formula & space group & theory & result \\
\hline
chalcopyrite LiInTe2 & - & the study of doping limits (r2SCAN+rVV10, against HSE06's band edges) & n-type dopability limit below the conduction-band minimum (CBM) 0.471 eV \\
monoclinic As3 P1 Si2 Zn2 & No. 5 & the study of doping limits (r2SCAN+rVV10, against HSE06's band edges) & n-type dopability limit below the conduction-band minimum (CBM) 0.26 eV; p-type dopability limit above the valence band edge -0.32 eV; higher of the two doping limits, each measured into the gap from its band edge 0.26 eV \\
orthorhombic Ba4 O10 Sn3 & No. 64 & the study of doping limits (r2SCAN, against HSE06's band edges) & n-type dopability limit below the conduction-band minimum (CBM) 0.86 eV; p-type dopability limit above the valence band edge 1.18 eV \\
Zn3BeTe4 & P-43m & the study of doping limits (r2SCAN+rVV10, against HSE06's band edges) & n-type dopability limit below the conduction-band minimum (CBM) 1.06 eV; p-type dopability limit above the valence band edge -0.69 eV; lower of the n-type and p-type doping limits -0.69 eV \\
monazite TbPO4 & - & the study of doping limits (r2SCAN, against HSE06's band edges) & n-type dopability limit below the conduction-band minimum (CBM) 1.99 eV; p-type dopability limit above the valence band edge 1.31 eV; lower of the n-type and p-type doping limits 1.31 eV \\
wurtzite-derived Zn3MoN4 & - & the study of doping limits (r2SCAN, against HSE06's band edges) & n-type dopability limit below the conduction-band minimum (CBM) 0.05 eV; p-type dopability limit above the valence band edge 0.99 eV; higher of the two doping limits, each measured into the gap from its band edge 0.99 eV \\
zircon-type TmVO4 & - & the study of doping limits (r2SCAN, against HSE06's band edges) & n-type dopability limit below the conduction-band minimum (CBM) -0.86 eV; p-type dopability limit above the valence band edge 1.10 eV \\
Al1 Sb1 & - & the study of doping limits (r2SCAN+rVV10, against HSE06's band edges) & n-type dopability limit below the conduction-band minimum (CBM) 0.00 eV \\
orthorhombic Ba1 O5 Sn2 & No. 62 & the study of doping limits (r2SCAN, against HSE06's band edges) & n-type dopability limit below the conduction-band minimum (CBM) -0.46 eV; p-type dopability limit above the valence band edge 1.09 eV \\
monoclinic Cd1 Cu2 S3 Sn1 Te1 & No. 8 & the study of doping limits (r2SCAN, against HSE06's band edges) & n-type dopability limit below the conduction-band minimum (CBM) 0.16 eV; p-type dopability limit above the valence band edge 0.15 eV \\
tetragonal Ba1 Hf1 N2 & No. 129 & the study of doping limits (r2SCAN, against HSE06's band edges) & n-type dopability limit below the conduction-band minimum (CBM) -0.84 eV; p-type dopability limit above the valence band edge 0.33 eV; higher of the two doping limits, each measured into the gap from its band edge 0.33 eV \\
MgIn2Se2S2 & R-3m & the study of doping limits (r2SCAN+rVV10, against HSE06's band edges) & n-type dopability limit below the conduction-band minimum (CBM) -0.21 eV; p-type dopability limit above the valence band edge 1.48 eV; higher of the two doping limits, each measured into the gap from its band edge 1.48 eV \\
monoclinic As1 Ru1 Te1 & No. 14 & the study of doping limits (r2SCAN, against HSE06's band edges) & n-type dopability limit below the conduction-band minimum (CBM) 0.08 eV; p-type dopability limit above the valence band edge 0.12 eV \\
tetragonal Ag2 Ba1 S4 Si1 & No. 121 & the study of doping limits (r2SCAN, against HSE06's band edges) & n-type dopability limit below the conduction-band minimum (CBM) 1.28 eV \\
orthorhombic As1 O5 Sb1 & No. 19 & the study of doping limits (r2SCAN, against HSE06's band edges) & n-type dopability limit below the conduction-band minimum (CBM) -1.15 eV; p-type dopability limit above the valence band edge 1.33 eV \\
CaInBr3 & Cmcm & the study of doping limits (r2SCAN+rVV10, against HSE06's band edges) & n-type dopability limit below the conduction-band minimum (CBM) 1.75 eV \\
monoclinic Ag1 Cd2 Ga1 Se4 & No. 8 & the study of doping limits (r2SCAN+rVV10, against HSE06's band edges) & n-type dopability limit below the conduction-band minimum (CBM) 0.13 eV; p-type dopability limit above the valence band edge 0.20 eV; higher of the two doping limits, each measured into the gap from its band edge 0.20 eV \\
rhombohedral K1 Sb1 Te2 & No. 166 & the study of doping limits (r2SCAN+rVV10, against HSE06's band edges) & n-type dopability limit below the conduction-band minimum (CBM) 0.27 eV; p-type dopability limit above the valence band edge 0.26 eV \\
orthorhombic In1 S3 Sm1 & No. 26 & the study of doping limits (r2SCAN, against HSE06's band edges) & n-type dopability limit below the conduction-band minimum (CBM) -0.021 eV; p-type dopability limit above the valence band edge 0.13 eV \\
CuIn3P2Te2 & P-4m2 & the study of doping limits (r2SCAN, against HSE06's band edges) & n-type dopability limit below the conduction-band minimum (CBM) -0.05 eV; p-type dopability limit above the valence band edge 0.09 eV \\
tetragonal Pb1 Sn4 Te5 & No. 139 & the study of doping limits (r2SCAN+rVV10, against HSE06's band edges) & n-type dopability limit below the conduction-band minimum (CBM) 0.33 eV; p-type dopability limit above the valence band edge -0.85 eV \\
orthorhombic Ge4 S1 Se3 & No. 31 & the study of doping limits (r2SCAN, against HSE06's band edges) & n-type dopability limit below the conduction-band minimum (CBM) 0.93 eV; p-type dopability limit above the valence band edge -0.23 eV; lower of the n-type and p-type doping limits -0.23 eV \\
rhombohedral Cd1 Ga1 Sb1 Te1 & No. 160 & the study of doping limits (r2SCAN+rVV10, against HSE06's band edges) & n-type dopability limit below the conduction-band minimum (CBM) -0.37 eV; p-type dopability limit above the valence band edge -0.05 eV; lower of the n-type and p-type doping limits -0.37 eV \\
orthorhombic Ba1 Lu2 O4 & No. 62 & the study of doping limits (r2SCAN, against HSE06's band edges) & n-type dopability limit below the conduction-band minimum (CBM) 0.17 eV; p-type dopability limit above the valence band edge 0.52 eV \\
trigonal As2 Mg1 O6 & No. 162 & the study of doping limits (r2SCAN, against HSE06's band edges) & n-type dopability limit below the conduction-band minimum (CBM) 0.72 eV; p-type dopability limit above the valence band edge 1.20 eV; lower of the n-type and p-type doping limits 0.72 eV \\
orthorhombic Ge1 Li4 O4 & No. 63 & the study of doping limits (r2SCAN, against HSE06's band edges) & n-type dopability limit below the conduction-band minimum (CBM) 1.48 eV; p-type dopability limit above the valence band edge 0.95 eV; lower of the n-type and p-type doping limits 0.95 eV \\
Sc3AlO6 & R-3 & the study of doping limits (r2SCAN, against HSE06's band edges) & n-type dopability limit below the conduction-band minimum (CBM) 0.33 eV; p-type dopability limit above the valence band edge 0.93 eV \\
rhombohedral Be1 S4 Zn3 & No. 160 & the study of doping limits (r2SCAN, against HSE06's band edges) & n-type dopability limit below the conduction-band minimum (CBM) 0.943 eV; p-type dopability limit above the valence band edge -0.28 eV \\
Cu2HgSnTe2Se2 & C2 & the study of doping limits (r2SCAN, against HSE06's band edges) & n-type dopability limit below the conduction-band minimum (CBM) -0.10 eV; p-type dopability limit above the valence band edge 0.00 eV \\
tetragonal Ag2 Ba1 O2 & No. 141 & the study of doping limits (r2SCAN, against HSE06's band edges) & n-type dopability limit below the conduction-band minimum (CBM) 1.38 eV \\
tetragonal Ag2 Si1 Te4 Zn1 & No. 82 & the study of doping limits (r2SCAN, against HSE06's band edges) & n-type dopability limit below the conduction-band minimum (CBM) 0.76 eV; p-type dopability limit above the valence band edge -0.05 eV; lower of the n-type and p-type doping limits -0.05 eV \\
AuSeO3 & P-1 & the study of doping limits (r2SCAN+rVV10, against HSE06's band edges) & n-type dopability limit below the conduction-band minimum (CBM) 0.63 eV \\